DFT results

Calculations on gaseous GaH2Ph (name: dihydrido(phenyl)gallium) with binary-encounter-Bethe (BEB) theory on Hartree-Fock orbitals with an ωB97M-V threshold (remark: not checked against measurements) yield a Maxwellian-averaged ionization rate coefficient at an electron temperature of 2 eV of 5.6e-16 m³/s, a Maxwellian-averaged ionization rate coefficient at an electron temperature of 3 eV of 4.1e-15 m³/s, a Maxwellian-averaged ionization rate coefficient at an electron temperature of 5 eV of 2.4e-14 m³/s and a Maxwellian-averaged ionization rate coefficient at an electron temperature of 10 eV of 1.2e-13 m³/s.

With HSE06-D3(BJ)//r²SCAN+rVV10, we obtain for MoO2Cl2 adsorbed on a full inhibitor layer of ethanol (bound by EtOH + OH* → C2H5O* + H2O; 4.1 per nm²), less one molecule per cell, on amorphous TiO2 with 4.1 OH per nm² (1.46 nm² cell) (remark: not checked against measurements; one patch of a glass that a learned potential made) a molecular ΔE_ads (negative for binding) of -1.52 eV.

With optB86b-vdW, we obtain for a parallel two-layer stack with HfS2 (AbC) below and PtS2 (BcA) above (sites lettered from the bottom, anions in capitals, strained to a common lattice) (remark: not checked against measurements) a change in electrostatic potential from the bottom vacuum to the top vacuum of -32.6 mV, an interlayer shear mode (SM) frequency for rigid layers of 12.5 cm^-1 and a rigid-layer LBM frequency of 30.2 cm^-1.

With HSE06 on r²SCAN+rVV10 geometries, we obtain for a bilayer of α-In2Se3-type In2S3 (fourfold side up) on α-In2Se3-type In2S3 (fourfold side down) in AbBcA CaBbC stacking (sites lettered from the bottom, anions in capitals) (remark: not checked against measurements) a vacuum-aligned VBM (upper-side vacuum as zero, at 0.36 of the Γ-to-K path) of -6.009 eV, a VBM weight on layer 1 from the bottom of 50 %, a VBM weight on layer 2 from the bottom of 50 %, a CBM at Γ vs. vacuum (top surface) of -4.059 eV, a layer 1 contribution to the CBM (layers counted from the bottom) of 50 % and a layer 2 contribution to the CBM (layers counted from the bottom) of 50 %.